## amorphous InGaZnO4 of low density (5.24 g/cm³), O atom (bonded to 2 Ga and 1 Zn; 2.78 Å from the defect) at an O vacancy (charge +2; the missing O was bonded to 2 Ga and 1 Zn; nearest metals Ga at 2.3 Å, Ga at 2.8 Å, Zn at 3.4 Å and In at 4.0 Å)
HSE06 on r²SCAN geometries results
remark: such values missed their lab check; a learned potential made the glass
C_Q (e²qQ/h) of ¹⁷O: -4.92 MHz

## amorphous In-Ga mixed oxide with a molar In-to-Ga ratio of 1:1, O atom (bonded to 2 In and 1 Ga; 2.71 Å from the defect) at interstitial H (charge +1; as a hydroxyl; nearest metals In at 2.6 Å, Ga at 2.8 Å, In at 2.8 Å, Ga at 3.0 Å and Ga at 3.0 Å)
HSE06 on r²SCAN geometries results
remark: such values missed their lab check; a learned potential made the glass
C_Q (e²qQ/h) of ¹⁷O: 4.41 MHz